Calculated properties

Compound, Symmetry, Case, Method, Remark, Result
hexagonal GaN, -, "vacant Ga site paired with Mn incorporated on the Ga sublattice, charge -3, spin 2, about Cs symmetry, nucleus: Ga with 4 N at 1.85 to 1.99 Å, 3.11 Å from the atom with the most spin, mean of 2 alike", PBEsol on HSE06 geometries, may be spin-contaminated; the isotropic part lacks core polarization, isotropic ⁶⁹Ga hyperfine coupling a 14.3 MHz; axial ⁶⁹Ga hyperfine coupling b (A∥ = a + 2b) 0.88 MHz
amorphous InZnO_x (In/Zn = 1/2), -, "H atom (of a hydroxyl; nearest O at 1.060 and 1.42 Å; its O has Zn at 1.89 Å (which has 4 O), Zn at 1.94 Å (4 O), Zn at 2.05 Å (4 O)) at interstitial H (charge +1; as a hydroxyl; nearest metals Zn at 2.4 Å, Zn at 2.4 Å, Zn at 2.5 Å, Zn at 2.6 Å and In at 2.6 Å)", HSE06 on r2SCAN geometries, "such values missed their lab check, which had only other elements; a learned potential made the glass", quadrupole coupling C_Q of ²H 0.090 MHz; field-gradient asymmetry η 0.08
wurtzite AlN, P63mc, "Zr incorporated on the Al sublattice paired with Sc incorporated on the Al sublattice, ground-state configuration in each charge state", DFT-r2SCAN, its two charges lie on unlike sites or axes; not checked against measurements, transition level above valence band (+1/0) 3.75 eV; pressure coefficient of the transition level's height above the valence band (+1/0) 11 meV/GPa; pressure coefficient of the transition level's depth below the conduction band (+1/0) 31 meV/GPa
a shorted capacitor of wurtzite AlN (0001) between RhAl(110) electrodes, -, "8 cation planes thick, CsCl-type RhAl strained to fit the film, abrupt single-domain model, polarized from bottom to top, with one N vacancy in the outermost layer at the top interface, one per 83 Å², neutral cell, planes counted from the interface that the polarization points away from", r2SCAN+rVV10, not checked against measurements; the electrode is strained by up to 6.4%, density of states at the Fermi level in cation plane 1 0.0045 per eV per cation; density of states at the Fermi level in cation plane 2 0.00090 per eV per cation; density of states at the Fermi level in cation plane 3 8.3e-05 per eV per cation; density of states at the Fermi level in cation plane 4 1.8e-05 per eV per cation; density of states at the Fermi level in cation plane 5 5.6e-05 per eV per cation; density of states at the Fermi level in cation plane 6 0.00061 per eV per cation